Simulation summary

A surface O atom (bonded to Ir, and to Al of the adsorbate; 0.9 Å above the adsorbate-free surface's top heavy atom) beside reacted AlH3(NMe3) (split into C3H11AlN (on Ir and O) and H (on Ir)) on (2×2) phase of fcc-site O on Ir(111) at 1/4 ML coverage (coverage 0.98 × 10¹⁴ cm⁻²) was studied in r²SCAN on r²SCAN+rVV10 geometries (remark: other products may be lower), where its Bader charge of O (ground state) equals -1.23 e and its Bader charge of O (with the core hole, counting its charge) equals -0.82 e. Within r²SCAN on r²SCAN+rVV10 geometries, a surface O atom (bonded to 3 Hf; 3.8 Å below the adsorbate-free surface's top heavy atom) beside reacted Al(NMe2)3 (turned into C6H19AlN3 (with H from the slab, on Hf and O)) on amorphous HfO2 with 6.7 OH groups/nm² (coverage 0.84 × 10¹⁴ cm⁻²) (remark: one small patch, and a learned potential made the glass; other products may be lower) is found to have a Bader charge of O (ground state) of -1.28 e and a Bader charge of O (with the core hole, counting its charge) of -0.78 e. The copper interstitial neighboring zirconium substituting for silicon in low quartz (SiO2) (charge +1, atom: O with 1 Si at 1.63 Å, 1 Zr at 2.00 Å and 1 Cu at 2.04 Å, 2.0 Å from the defect) was studied in DFT-r2SCAN, where its Bader charge of O (ground state) equals -1.45 e and its change in the Bader charge of O (from the perfect crystal) equals 0.18 e. A surface O atom (bonded to 2 Ru, and to Si of the adsorbate; 0.6 Å above the adsorbate-free surface's top heavy atom) beside reacted SiMeCl3 (split into CH3ClSi (on O and Ru) and 2 × Cl (on Ru)) on Ru(0001), with a quarter layer of O in hcp hollows (2×2) (coverage 0.99 per nm²) was studied in r²SCAN on r²SCAN+rVV10 geometries (remark: other products may be lower), where its Bader charge of O (ground state) equals -1.31 e and its Bader charge of O (with the core hole, counting its charge) equals -0.87 e. A surface O atom (bonded to 3 Cu, and to Si of the adsorbate; level with the adsorbate-free surface's top heavy atom) beside reacted SiHCl3 (split into Cl2HSi (on Cu and O) and Cl (on Cu)) on bare Cu2O(111) (coverage 0.81 per nm²) was studied in r²SCAN on r²SCAN+rVV10 geometries (remark: another termination may be more stable; the surface is metastable, as it has a lower form; includes a rearrangement of the slab; other products may be lower), where its Bader charge of O (ground state) equals -1.43 e and its Bader charge of O (with the core hole, counting its charge) equals -0.90 e. Within r²SCAN on r²SCAN+rVV10 geometries, a surface O atom (bonded to Mg, and to C of the adsorbate; 2.0 Å above the adsorbate-free surface's top heavy atom) beside intact adsorbed Mo(CO)6 on bare (100) face of MgO (coverage 0.71 × 10¹⁴ cm⁻²) (remark: a bond of the surface opens) is found to have a Bader charge of O (ground state) of -1.28 e and a Bader charge of O (with the core hole, counting its charge) of -0.77 e. Within r²SCAN on r²SCAN+rVV10 geometries, a surface O atom (bonded to 2 H and Ga; donating 2 H bonds to O; level with the adsorbate-free surface's top heavy atom; one of 2 alike) beside the adsorbed product of the step O-H* + ZnEt2 → O-ZnEt* + C2H6 on GaN(0001) slab with a mixed top termination of 75% Ga–OH and 25% Ga–H2O (coverage 0.95 × 10¹⁴ cm⁻²) (remark: the slab has an unscreened polarization field; the surface is metastable, as it has a lower form; the product may have lower forms) is found to have a Bader charge of O (ground state) of -1.34 e, a Bader charge of O (with the core hole, counting its charge) of -0.84 e and a range of the initial-state O 1s shifts over the like atoms (highest less lowest) of 0.08 eV. Within DFT-r2SCAN, an O atom (bonded to 1 W at 2.03 Å and 2 Zr at 2.12 to 2.15 Å; 3.1 Å from the defect's centre; 2.2 Å into the orthorhombic Hf0.5Zr0.5O2 from the electrode's outer plane that the polarization points towards) at N on O's site (in the electrode's outer plane that the polarization points towards) in a stack of orthorhombic Hf0.5Zr0.5O2 sandwiched between W(001) electrodes with 6.0 additional O atoms/nm² (remark: one small model of the interface; the stack has a lower, rebuilt form; includes a wider rearrangement of the stack; atoms move off their sites) is found to have a Bader charge of O (ground state) of -1.35 e and a gain of electrons on the atom with a core hole (in the bands within about 1 eV of the Fermi level) of -0.03. An O atom (bonded to H and C, and to Cu of the surface; donating an H bond to O) of intact adsorbed acetylacetone (enol) on bare Cu(100) (coverage 0.99 per nm²) was studied in r²SCAN on r²SCAN+rVV10 geometries, where its Bader charge of O (ground state) equals -1.22 e, its Bader charge of O (with the core hole, counting its charge) equals -0.79 e and its adsorbate's gain of Bader electrons with the core hole (which overstates the charge transfer) equals 0.72. An O atom (in OH; bonded to H, and to 3 Rh of the surface) of the adsorbed product of the step H2O → OH* + H* (H2O dissociates at a bond to H) on bare Rh(111) (coverage 1.01 per nm²) was studied in r²SCAN on r²SCAN+rVV10 geometries (remark: the product may have lower forms), where its Bader charge of O (ground state) equals -1.15 e, its Bader charge of O (with the core hole, counting its charge) equals -1.01 e and its adsorbate's gain of Bader electrons with the core hole (which overstates the charge transfer) equals 0.53. An oxygen-site vacancy neighboring fluorine substituting for oxygen in cubic Sc2O3 (charge -1, atom: O with 4 Sc at 2.03 to 2.12 Å, 4.6 Å from the defect) was studied in DFT-r2SCAN (remark: leaves out electrons in basins with no nucleus), where its Bader charge of O (ground state) equals -1.38 e and its change in the Bader charge of O (from the perfect crystal) equals 0.00 e. An O atom (bonded to C, and to Zn of the surface) of intact adsorbed HCOOH on bare wurtzite ZnO(10-10) (coverage 0.75 per nm²) was studied in r²SCAN on r²SCAN+rVV10 geometries (remark: at best metastable, as a reacted form is lower), where its Bader charge of O (ground state) equals -1.26 e, its Bader charge of O (with the core hole, counting its charge) equals -0.72 e and its adsorbate's gain of Bader electrons with the core hole (which overstates the charge transfer) equals 0.35. An O atom (bonded to Mo) of intact adsorbed MoO2Cl2 on clean diamond C(100)(2×1), symmetric-dimer reconstruction (coverage 0.99 × 10¹⁴ cm⁻²) was studied in r²SCAN on r²SCAN+rVV10 geometries (remark: partly dissociated, with a bond stretched by over 18%; less sure, as electrons probably drifted into a level that the hole pulls down), where its Bader charge of O (with the core hole, counting its charge) equals -0.50 e and its adsorbate's gain of Bader electrons with the core hole (which overstates the charge transfer) equals 0.56. Within DFT-r2SCAN, an added O atom (bonded to 5 Ti at 2.10 to 2.22 Å; 2.3 Å into the electrode from the electrode's outer plane) at interstitial O (2.3 Å into the electrode from the electrode's outer plane) in a stack of amorphous ZrO2 between TiN(001) electrodes with 5.2 more O per nm² (remark: one small model of the interface; includes a wider rearrangement of the stack; atoms move off their sites) is found to have a Bader charge of O (ground state) of -1.41 e. Within DFT-r2SCAN, nitrogen substituting for oxygen neighboring lanthanum substituting for zirconium in Hf1 O4 Zr1 in Pc (polar orthorhombic phase, alternating Hf/Zr (001) layers, charge state +2, O site coordinated by 2 Hf (2.04–2.13 Å) and 1 Zr (2.17 Å)) is found to have a Bader charge of O (one atom 2.8 Å from the defect's centre, the lower in value of 2 sorts there) of -1.32 e, a Bader charge of O (one atom 2.8 Å from the defect's centre, the higher in value of 2 sorts there) of -0.91 e, a Bader charge of O (one atom 2.9 Å from the defect's centre) of -1.34 e, a Bader charge of O (one atom 3.0 Å from the defect's centre) of -1.29 e, a Bader charge of O (mean over 2 atoms 3.3 Å from the defect's centre) of -1.33 e and a Bader charge of O (one atom 3.7 Å from the defect's centre) of -1.33 e. Within DFT-r2SCAN, zirconium substituting for indium neighboring magnesium substituting for indium in c-In2O3 (charge 0, on the In site with 6 O at 2.18 Å and the In site with 6 O at 2.13 to 2.23 Å, atom: O with 2 In at 2.13 to 2.20 Å, 1 Zr at 2.14 Å and 1 Mg at 2.20 Å, 2.1 Å from the defect) is found to have a Bader charge of O (ground state) of -1.36 e and a change in the Bader charge of O (from the perfect crystal) of -0.07 e.